formula; case; theory; remark; Gibbs free energy barrier at 25 °C (largest rise from the reactants or any preceding minimum) [kJ mol⁻¹]; base-10 logarithm of the per-bond Eyring rate in s⁻¹ at 25 °C and an etchant concentration of 1 mol L⁻¹
breaking of the silicon-silicon bond in SiH2(OH)-SiH2OH (a molecular model of silicon) by the HF2⁻ ion in water; 3 further explicit waters, etchant at 1 mol/L, associative path; ωB97M-V/C-PCM//B3LYP-D4; this method missed its lab check; 63.2; 1.7